First-principles data

## TaNi3 in R-3m, (0001) surface, 6.4 Å film
r2SCAN+rVV10 results
WF: 5.06 eV

## Ca2MnO3 in No. 71
MACE-MPA-0 (machine-learned potential) results
incompressibility: 116 GPa

## Ga4AlAsSb4 in No. 160, In_Al, 1 in 4
r2SCAN results
energy of substitution: 0.25 eV

## Al3BP3As in Pmm2
PET-OMAD-S (machine-learned potential) results
min. optical phonon freq. at Γ (imag. as negative): 59.03 cm⁻¹

## Ag4SiO4 in No. 86, Sb_Si, 1 in 4
PBEsol results
energy of substitution: 5.43 eV

## LiScIrSb in No. 216
PET-OMAD-S (machine-learned potential) results
enthalpy of formation: -0.78 eV atom⁻¹

## VNbO4 in Pbcn
r2SCAN results
average DOS within approximately ±0.4 eV of the Fermi level: 0.218 states/eV per atom
degree of spin polarisation around E_F: 98.93 %
max. atomic spin moment m_s: 1.524 Bohr magnetons

## MgCdHgS3, thin (010)-oriented layer, about 8 Å thick ({100} on the underlying tetragonal axes), with Te for the outermost S
r2SCAN results
E_vac − E_VBM: 4.93 eV

## marcasite-type PtBi2, (010) face, 10.2 Å film
HSE06 results
average DOS within approximately ±0.2 eV of the Fermi level: 0.377 states/eV per atom

## Pd13Si2 in P-1, Bi substituting for Si, 1 in 4
HSE06 results
average DOS within approximately ±0.4 eV of the Fermi level: 0.470 states/eV per atom

## CaYSe2F in P4/nmm, (100) surface, 4.0 Å film
HSE06 results
calculated E_gap: 2.54 eV

## Ti5V3C4 in No. 8, Va_C[0] (site 4 of 4), 36-atom cell, from the pure elements
MS-B86bl results
remark: doubtful: it includes the strain energy of another functional's geometry
formation energy: 2.51 eV

## La2Cr2CSi2 in No. 139, (100) face, 6.0 Å film
PBEsol+DMFT results
largest persistent d-electron local moment in the paramagnet: 1.899 Bohr magnetons
instantaneous d-shell moment (maximum over sites): 2.646 Bohr magnetons

## InGaAsSb in P3m1, (11-20) surface, 8.6 Å film
optB88-vdW results
E_vac − E_VBM: 4.96 eV

## ScZr4N4 in No. 87
PBEsol results
min. optical phonon freq. at Γ (imag. as negative): 191.8 cm⁻¹

## ZrTa4Nb3N8 in No. 156, S_N (site 6 of 8), 12.5% S
MN15-L results
average DOS within approximately ±0.4 eV of the Fermi level: 0.329 states/eV per atom